DFT results

1. vacuum-separated Hf₀.₅Zr₀.₅O₂ (100) slab containing 4 cation planes and constructed from the non-centrosymmetric orthorhombic structure (space group Pca2_1), polar c axis, layer-by-layer Hf/Zr ordering, 2 adsorbed H₂O per face per 26 Å² surface unit cell: r2SCAN+rVV10 (remark: not checked against measurements) energy relative to the bulk monoclinic (P21/c) phase and free H2O at 0 K 9.9 meV per cation